Task: estimate the ωB97M-V/SMD//B3LYP-D4 with no outer waters result for the aqueous [WO₂(C₂H₃O₂)(OH)₃]²⁻ ion (distorted octahedral, singlet, ligand bound by 1 carboxyl O; ligand, in any protonation state: acetate).
Answer: Wiberg bond order from W to the ligand's carboxyl O 0.23, lowest Wiberg bond order from W to oxo 1.49, highest Wiberg bond order from W to oxo 1.58, lowest Wiberg bond order from W to hydroxide 0.53 and highest Wiberg bond order from W to hydroxide 0.74

Task: estimate the r2SCAN result for Mn replacing Cu at the peak of the γ-surface path for a 1/2[11̄0] displacement on (110) in Cu (Fm3̄m).
Answer: magnetic moment of Mn (on the site nearest the fault plane) 3.94 μB and magnetic moment of Mn (far from the fault) 3.86 μB

Q: What does r2SCAN on HSE06 geometries give for antisite Zn on the In sublattice in Ga1 In1 O4 Zn1 (P2/m) (Ga and Zn ordered in rows, charge 0, spin 1/2, on the In site with 6 O at a mean 2.19 Å, about C2h symmetry, nucleus: O with 2 Zn at 2.00 to 2.04 Å and 2 In at 2.18 Å, with the most spin, mean of 4 alike) (remark: in a test radical the isotropic part was over 25% off the all-electron value)?
A: The isotropic ¹⁷O hyperfine coupling a is -24.4 MHz and the axial ¹⁷O hyperfine coupling b (A∥ = a + 2b) is -24.4 MHz.

Q: What does r2SCAN ΔSCF on r2SCAN+rVV10 geometries give for an O atom (bonded to C and Si, and to Al of the surface; O-C 1.45 Å, O-Si 1.74 Å, O-surface Al 2.07 Å) of intact adsorbed Si(OEt)4 on bare NiAl (110) substrate (areal coverage of 1.08 per square nanometer) (remark: not checked against measurements; partly dissociated, with a bond stretched by over 18%)?
A: The core-level O 1s binding-energy shift (relative to O bonded to C and Si in gaseous Si(OEt)4, after adding the adsorbate-free surface's work function) is -0.20 eV, the initial-state part of the O 1s shift (relative to O bonded to C and Si in gaseous Si(OEt)4, after adding the adsorbate-free surface's work function) is 2.24 eV and the final-state (screening) part of the O 1s shift (relative to O bonded to C and Si in gaseous Si(OEt)4, after adding the adsorbate-free surface's work function) is -2.44 eV.

Task: estimate the HSE06 on r2SCAN geometries result for the perfect dislocation of pure screw character in C1 Si1 (F4̄3m) (b = 1/2⟨110⟩, line direction ⟨110⟩, lowest-energy core found, periodic dislocation dipole, core separation 15 Å) (remark: this method missed its lab check).
Answer: highest filled level above the bulk valence band (with a bulk gap of 2.23 eV) 0.44 eV and lowest empty level above the bulk valence band (with a bulk gap of 2.23 eV) 2.32 eV

Q: What does r2SCAN give for a Zn atom (neighbours O at 1.88, 1.91 and 2.00 Å; H at 1.80 Å; nearest metal In at 3.05 Å; 1.8 Å from the defect) at an O vacancy holding two H (charge +2; as one H on metal and a hydroxyl; the missing O was bonded to 1 In, 1 Ga and 2 Zn; nearest metals In at 2.0 Å, Zn at 2.2 Å, Zn at 2.4 Å, Ga at 2.6 Å and Zn at 3.5 Å) in amorphous In-Ga-Zn oxide (In:Ga:Zn = 1:1:2) (remark: not checked against measurements; a learned potential made the glass; includes a lasting rearrangement of the glass; without the cell's charged background, about 0.2 eV higher per unit of positive charge; with the core hole its sign may differ)?
A: The initial-state Zn 1s binding-energy shift (relative to its element's mean in the defect-free film) is 0.86 eV and the initial-state Zn 1s binding-energy shift (relative to the same atom without the defect) is 0.69 eV.

Q: What does PBE0-D3(BJ)//ωB97X-D3(BJ) give for the gas-phase dissociative electron attachment e⁻ + AsCl2(NEt2) → AsCl(NEt2) + Cl⁻ (remark: not checked against measurements)?
A: The thermochemical threshold energy at 0 K is -0.22 eV.

Q: What does PBEsol on HSE06 geometries give for a C–Co defect pair (C_Si–Coᵢ) in diamond cubic Si (Fd3̄m) (charge 0, spin 1/2, about C2v symmetry, nucleus: Co with 9 Si at 2.34 to 2.66 Å, part of the defect and with the most spin) (remark: not checked against measurements)?
A: The quadrupole coupling eQVzz/h of ⁵⁹Co is -79.5 MHz.

Q: What does transition-state theory on rev-vdW-DF2//r2SCAN+rVV10 give for the reaction [C4H11O3Si]* + Ru(tmm)(CO)3 → [C4H11O3Si]Ru(tmm)(CO)2* + CO (Ru(tmm)(CO)3 = tricarbonyl(trimethylenemethane)ruthenium) at a full inhibitor layer of butyltrihydroxysilane (bound by Si(nBu)(OH)3 → SiC4H11O3* + ½ H2; 5.6 per nm²) on clean (100) surface of TiN (in-plane cell area 1.78 nm², pressure of the gas 10 Pa) (remark: not checked against measurements; from a constrained structure, not a true saddle; its electronic state is in doubt; the final products' energy is unknown; with estimated vibrations)?
A: The log10 of the net rate per site in s⁻¹, ignoring competing reactions (150 °C) is -98.9, the log10 of the net rate per site in s⁻¹, ignoring competing reactions (250 °C) is -80.5 and the log10 of the net rate per site in s⁻¹, ignoring competing reactions (350 °C) is -67.9.

Q: What does PBEsol ΔSCF on r2SCAN+rVV10 geometries give for a W atom (in F5H5HfN3W; bonded to N and 5 F) of the adsorbed product of the step Hf-N-H* + WF6 → Hf-N-WF5* + HF (earlier: HfCl4 binds at N-H and loses Cl as HCl, then NH3 replaces the grafted group's Cl with NH2, releasing HCl (three times)) on NH₂- and NH-covered beta-phase Si₃N₄(0001) (6.0 and 6.0 per nm², respectively) (areal coverage of 0.67 per square nanometer) (remark: its lab check passed, but had no case like this; its calibration, in a metal, may not carry over; the product may have lower forms; less sure, as electrons probably drifted into a level that the hole pulls down; functionals disagree widely; less sure for a transition metal in a compound)?
A: The core-level W 4f7/2 binding energy (from the vacuum level of the adsorbate-free surface, calibrated to one measured line) is 38.91 eV.

Task: estimate the HSE06 ΔSCF result for an O atom (bonded to 3 Al at 1.78 to 1.84 Å; 4.6 Å from the defect's centre; 3.6 Å into the amorphous Al2O3 from the interface) at an O vacancy (charge +2; 5.4 Å into the amorphous Al2O3 from the interface) in a stack of amorphous Al₂O₃ film on a β-Ga₂O₃(2̄01) substrate (remark: atoms' shifts narrowly missed their lab check; one small model of the interface; the glass has partly ordered; includes a wider rearrangement of the stack; atoms move off their sites; includes this model's interface dipole).
Answer: core-level O 1s binding-energy shift (relative to the mean line inside the β-Ga2O3 without the defect) 1.28 eV

Q: What does r2SCAN give for Si3Ge (P-4m2) with Al on 6.25% of the Ge sites (7.5×10²⁰ cm⁻³) (ordered alloy, periodic array of neutral dopants, at the undoped r2SCAN lattice, site symmetry -42m) (remark: not checked against measurements)?
A: The mean nearest-neighbor distance of Al is 2.420 Å, the displacement of Al from the lattice site is 0.00 Å and the mean nearest-neighbor distance of the replaced atom in the undoped host is 2.396 Å.

Q: What does r2SCAN-D4//ωB97X-D3(BJ) give for the SnH₃ + SH dissociation channel of the isolated SnH₃(SH) molecule (remark: not checked against measurements)?
A: The bond dissociation energy at 0 K is 3.00 eV.

Task: estimate the LAK with a full core hole on r2SCAN geometries result for an O atom (neighbours Ga at 1.89 Å (which has 4 O), Ga at 1.91 Å (5 O), Zn at 2.14 Å (4 O), In at 2.29 Å (6 O)) in amorphous 1:2:1 indium-gallium-zinc oxide (quenched, defect-free, sample ID 3, 1 eV broadening applied, energy calibrant: measured ZnO peak) (remark: such values missed their lab check; a learned potential made the glass).
Answer: onset of the O K-edge absorption (where the cross-section reaches 0.25 Mb) 532.77 eV, centroid of the O K-edge absorption (over 528 to 548 eV) 538.69 eV, peak energy of the O K-edge absorption (1st of 4 peaks) 534.8 eV, peak energy of the O K-edge absorption (2nd of 4 peaks) 538.7 eV, peak energy of the O K-edge absorption (3rd of 4 peaks) 540.8 eV and peak energy of the O K-edge absorption (4th of 4 peaks) 544.2 eV

Task: estimate the r2SCAN ΔSCF on r2SCAN+rVV10 geometries result for a Cl atom (bonded to 2 Ga of the surface) of the adsorbed product of the step HfCl4 → HfCl3* + Cl* on bare β-Ga2O3(010) (coverage 0.73 per nm²) (remark: not checked against measurements; the surface is metastable, as it has a lower form; the product may have lower forms).
Answer: core-level Cl 2p3/2 binding-energy shift (relative to Cl bonded to Hf in gaseous HfCl4) -0.74 eV, initial-state part of the Cl 2p3/2 shift (relative to Cl bonded to Hf in gaseous HfCl4) 0.60 eV and final-state (screening) part of the Cl 2p3/2 shift (relative to Cl bonded to Hf in gaseous HfCl4) -1.34 eV

Q: What does r2SCAN+rVV10 give for Al-doped rutile TiO₂ with 1 Al replacing Ti and 1 interstitial H per 8 formula units ((110) layer lattice-matched by strain to IrO₂, lowest in energy of the arrangements tried, space group P1, parent rutile cell axes with a ≤ b) (remark: not checked against measurements; the cell is polar, so this may be a frozen ferroelectric's response; undoped rutile TiO2 comes out much too soft; includes local shifts around the defects)?
A: The ionic polarization from formal charges is 33.6 μC/cm².